Task: estimate the HSE06 on r2SCAN+rVV10 geometries result for t-phase HfO2 (space group P42/nmc) with 12.5 cation% Y and 6.25 cation% Mo (stress-free, one quasi-random Hf26Y4Mo2O64 cell) (remark: not checked against measurements; the tetragonal cell is distorted, and is tetragonal only on average).
Answer: calculated bandgap (counting any defect levels) 3.6 eV